| Formula | Case | Method | Remark | Surface work function prior to functionalisation [eV] |
|---|---|---|---|---|
| clean Cu(111) | ordered monolayer of the phosphonic acid C10H6F17O3P (R-PO(OH)2 → RPO3H* + ½ H2, R = 1H,1H,2H,2H-perfluorodecyl), 3.04 molecules/nm², 1 per cell | optB88-vdW on rev-vdW-DF2 geometries | not checked against measurements; noisy by about 0.05 eV | 5.06 |
| adsorbate-free TiN(100) | ordered monolayer of the carboxylic acid C5H10O2 (R-COOH → RCOO* + ½ H2, R = butyl), 3.74 molecules/nm², 1 per cell | optB88-vdW on rev-vdW-DF2 geometries | not checked against measurements; noisy by about 0.05 eV | 3.20 |
| clean Mo(110) | ordered monolayer of the carboxylic acid C12H24O3 (R-COOH → RCOO* + ½ H2, R = 11-hydroxyundecyl), 3.58 molecules/nm², 1 per cell | optB88-vdW on rev-vdW-DF2 geometries | not checked against measurements; noisy by about 0.05 eV | 4.85 |
| clean Ru(0001) | ordered monolayer of the sulfonic acid C18H38O3S (R-SO3H → RSO3* + ½ H2, R = octadecyl), 4.54 molecules/nm², 2 per cell | optB88-vdW on rev-vdW-DF2 geometries | not checked against measurements; noisy by about 0.05 eV | 5.31 |
| clean Ir(111) | ordered monolayer of the phosphonic acid C12H27O3P (R-PO(OH)2 → RPO3H* + ½ H2, R = dodecyl), 5.24 molecules/nm², 1 per cell | r2SCAN+rVV10 on rev-vdW-DF2 geometries | not checked against measurements | 5.64 |
| clean Co(0001) | ordered monolayer of the phosphonic acid C12H27O3P (R-PO(OH)2 → RPO3* + H2, R = dodecyl), 3.17 molecules/nm², 1 per cell | optB88-vdW on rev-vdW-DF2 geometries | not checked against measurements; noisy by about 0.05 eV | 5.24 |
| clean W(110) | ordered monolayer of the phosphonic acid C2H7O3P (R-PO(OH)2 → RPO3H* + ½ H2, R = ethyl), 3.54 molecules/nm², 1 per cell | optB88-vdW on rev-vdW-DF2 geometries | not checked against measurements; noisy by about 0.05 eV | 5.05 |
| bare Ta(110) | ordered monolayer of the carboxylic acid C19H38O2 (R-COOH → RCOO* + ½ H2, R = octadecyl), 4.35 molecules per nm², 1 per cell | optB88-vdW on rev-vdW-DF2 geometries | not checked against measurements; noisy by about 0.05 eV | 4.99 |